DFT results

formula, symmetry, case, theory, remark, result
TaCo2Al5, I4/mmm, "neutral tantalum vacancy defect (Vac_Ta), 40-atom cell", MS-B86bl, -, electronic DOS in a window of about ±0.4 eV centered on the Fermi energy 0.302 states/eV per atom
MgLaCuP2, P3m1, -, HSE06 hybrid DFT, -, calculated smallest direct gap 1.897 eV
Sc8InS4, I4/m, "(101) surface, 3.4 Å film", r2SCAN meta-GGA, -, WF 3.08 eV
TiCoGe, P31m, "antimony incorporated on the germanium sublattice (Sb_Ge) (next to 6 Co and 3 Ti), 1 in 9", r2SCAN meta-GGA, doubtful: the cell isn't fully relaxed, electronic DOS in a window of about ±0.4 eV centered on the Fermi energy 0.630 states/eV per atom; degree of spin polarisation around EF -6.61 %; net spin magnetisation per cell 6.899 μB; largest atomic spin magnetic moment 1.034 μB
Ga6Al2As3Sb5, Pm, "neutral arsenic vacancy defect (Vac_As) (site 3 of 3), 32-atom cell, from the pure elements", r2SCAN meta-GGA, doubtful: it includes the strain energy of another functional's geometry, formation enthalpy 3.82 eV
D019 WIr3, -, "(10-10) surface plane, 9.5 Å film", DFT-LDA, -, electronic DOS in a window of about ±0.2 eV centered on the Fermi energy 0.629 states/eV per atom
RhPt4Cu7, P-3m1, "Al substituting for Pt (site 2 of 2), 6.25% Al", HSE06 hybrid DFT, -, electronic DOS in a window of about ±0.4 eV centered on the Fermi energy 0.380 states/eV per atom
Ca3Au4, R-3, "Ga substituting for Au (site 1 of 3), 1 in 16", r2SCAN+SOC, doubtful: it includes the strain energy of another functional's geometry, ΔE_sub 0.93 eV
In5Ga3Se5S3, Cm, "Cd substituting for In (site 3 of 5), 10% Cd", DFT-LDA, doubtful, net spin magnetisation per cell 0.000 μB; largest atomic spin magnetic moment 0.000 μB
ZnAl3, P4/mmm, -, r2SCAN meta-GGA, -, a 2.819 Å; lattice parameter c 7.848 Å; ρ 3.896 g cm⁻³; mean nearest-neighbour distance 2.787 Å; separation of the closest pair of atoms 2.777 Å
CsMg4As3, P4/mmm, "Ge substituting for As (8-fold site), 1 in 12", r2SCAN meta-GGA, -, a 4.472 Å; lattice parameter c 10.80 Å; mean dopant–neighbour distance over the 8 closest atoms 2.768 Å; relative change in volume per atom -0.067 %
SrCaPt2Al6, Amm2, -, r2SCAN+SOC, -, electronic DOS in a window of about ±0.4 eV centered on the Fermi energy 0.420 states/eV per atom; mixing enthalpy with respect to I4mm SrPtAl3 and I4mm CaPtAl3 2.925 meV atom⁻¹